We ran HISS on WRh2 in Cmcm, No. 63 and found that its D(E) averaged from about 0.2 eV below to about 0.2 eV above EF is 0.527 states/eV per atom. We ran LDA on ordered Mg0.75Hg0.25Te in P-43m, No. 215 (remark: doubtful) and found that its average high-frequency dielectric constant is 7.421 and its zero-frequency electronic refractive index (directional average) is 2.724.